{"compound": "Fe3Co", "space_group": "C2/m", "method": "GGA-PBEsol", "lattice constant a [Å]": 5.615, "lattice constant b [Å]": 11.19, "lattice constant c [Å]": 2.799}